DFT results

LAK on r2SCAN geometries gives an O atom (bonded to 1 In and 2 Ga at 1.87 to 2.09 Å) in amorphous InGaZnO4 of low density (5.24 g/cm³) (defect-free, quenched sample 3) (remark: such values missed their lab check; a learned potential made the glass) a ¹⁷O quadrupole coupling C_Q (eQV_zz/h) of 4.37 MHz.